Sn6SiO8 in F-43m, Bi_Sn defect, 16.7% Bi by r2SCAN+rVV10 (remark: doubtful: the cells may be in different spin or electronic states, so their differences needn't come from the stated change) → calculated widest gap near the Fermi level 0.275 eV, calculated gap between filled and empty levels 0.045 eV
GaAlSb2 in I-42d by PET-OMAD-S+D3(BJ) (machine-learned potential) → lowest optical phonon at the zone centre (negative if imaginary) 55.67 cm⁻¹
SrNi4P2 (001) surface in P42/mnm, 5.2 Å film by HSE06 (remark: doubtful: it includes the strain energy of another functional's geometry) → surface energy 1.22 J/m2
Rh2ZnIn5 in P42/m by r2SCAN+rVV10 → volume 21.2 Å³/atom
Rb2AgVSe4 in Fddd, (100) surface, 4.4 Å film by r2SCAN+rVV10 (remark: doubtful: it includes the strain energy of another functional's geometry) → surface energy 0.76 J/m2
FrCrN2 in Fd-3m, V_Cr[0] defect, 32-atom cell by r2SCAN → mean outward shift of the defect site's first shell of neighbours 0.281 Å, largest shift of a host atom 0.281 Å
La2CrAl3 (10-10) surface in P63/mmc, 9.9 Å film by PBEsol+DMFT → largest lasting moment of a d shell in the paramagnet 4.036 μB, largest instantaneous moment of a d shell 4.177 μB
AgAuSn2Sb2 in Pca21 by PBEsol → volume 24.9 Å³/atom
InGa3Se3S, Ga_In[0] defect in a sheet, 32-atom cell by vdW-DF3-opt1 → electron affinity 4.42 eV
Pd7InGe2 in I4/mmm by r2SCAN → formation energy -0.51 eV/atom
Pd2Si in Fm-3m by r2SCAN+SOC → formation energy -0.62 eV/atom; vs experiment: Pd2Si (P-62m): formation enthalpy -240.2 kJ/mol, or -0.8297 eV/atom
RhCo3Ni2Al6 in Fmmm, Ag substituting for Ni, 1 in 4 by HISS → density of states within about 0.4 eV of the Fermi level 0.181 states/eV per atom, spin polarisation near the Fermi level 10.55 %, net spin moment of the cell 8.346 μB, largest spin moment on one atom 1.652 μB